crystal	symmetry	case	theory	remark	result
monoclinic Cl6LiOs	C2/m, monoclinic	Cl_Li (q = 0) center, 32-atom supercell, referenced to the pure elements	LDA	doubtful: it includes the strain energy of another functional's geometry	defect formation enthalpy ΔHf 3.6 eV
tetragonal Mg2Pt2Rh2ScTi	P-42m, tetragonal	-	r²SCAN	-	mass per unit volume 9.866 g/cm3; mean nearest-neighbour (NN) spacing 2.685 Å; lattice constant a 6.387 Å; c-axis length 6.085 Å; average bond length from Sc to its 14 closest atoms 2.906 Å; average bond length from Ti to its 14 closest atoms 2.903 Å